Simulation summary

An interstitial H atom (H_i) in cubic ZnS was studied in HSE06 (remark: the host's gap may be too narrow), where its trap level E_t − E_v (+/-) equals 2.20 eV and its trap depth E_c − E_t (+/-) equals 1.17 eV.

Within G₀W₀@r2SCAN + r2SCAN relaxation energies, an Au dopant on an Al site (Au_Al) in ordered Ga0.125Al0.875N (No. 8) (ordered-alloy cell, site 2a, N coordination number 4, mean interatomic distance to these N atoms 1.90 Å) (remark: spin-orbit coupling matters here, and is left out; less sure for a partly filled d or f shell; the host's gap may be too narrow; not converged with the cell's size; not checked against measurements) is found to have a trap level E_t − E_v (-/2-) of 3.04 eV.

Within G₀W₀@r2SCAN + r2SCAN+rVV10 relaxation energies, a Pb dopant on a Mg site (Pb_Mg) in ordered Mg0.75Cd0.25Te (No. 215) (ordered alloy) (remark: spin-orbit coupling matters here, and is left out; the host's gap may be too narrow; not converged with the cell's size; not checked against measurements) is found to have a trap level E_t − E_v (+/0) of 1.05 eV.

A Rh dopant on a Pb site (Rh_Pb) in ordered PbZr0.5Ti0.5O3 (No. 160) (Wyckoff 3a site, 9-fold coordinated by O, mean neighbour distance 2.77 Å) was studied in DD-RSH-CAM (remark: less sure for a partly filled d or f shell), where its trap level E_t − E_v (4+/3+) equals 0.56 eV, its trap depth E_c − E_t (4+/3+) equals 3.86 eV, its trap level E_t − E_v (3+/+) equals 0.73 eV, its trap depth E_c − E_t (3+/+) equals 3.69 eV, its trap level E_t − E_v (+/0) equals 1.34 eV and its trap depth E_c − E_t (+/0) equals 3.07 eV.

Interstitial N in hexagonal La2O3 (P-3m1) was studied in HSE06 (remark: a lower state may be missing; r2SCAN misplaces the host's 4f levels; a charge may not be stable; the host's gap may be too narrow; this method missed its lab check), where its trap level E_t − E_v (+/0) equals 2.27 eV and its trap depth E_c − E_t (+/0) equals 2.97 eV.

The Ga–vacancy pair (Ga_Si–Vac_Si) in Si-I (most stable configuration of each charge state) was studied in HSE06 (remark: the spin is unsure), where its trap level E_t − E_v (0/-) equals 0.66 eV, its ∂(ε(0/-1) − E_VBM)/∂P equals -1 meV/GPa and its d(E_C − E_T)/dp, 0/-1 level equals -17 meV/GPa.

The Al-Li pair (Al_Ga–Li_Zn) in InGaZnO4 (No. 10) (cation-ordered structure, total magnetic moment 2 μB for q = +1 and 1 μB for q = 0) was studied in HISS (remark: the pair isn't bound at some charges; this method missed its lab check), where its trap level E_t − E_v (+/0) equals 0.77 eV and its trap depth E_c − E_t (+/0) equals 3.28 eV.

Interstitial Zn in InAl3P4 (P-43m) (an ordered alloy) was studied in r2SCAN with HSE06 band edges (remark: a lower state may be missing; a charge may not be stable; the host's gap may be too narrow), where its trap level E_t − E_v (2+/+) equals 1.76 eV, its trap depth E_c − E_t (2+/+) equals 0.64 eV, its trap level E_t − E_v (+/0) equals 1.83 eV and its trap depth E_c − E_t (+/0) equals 0.57 eV.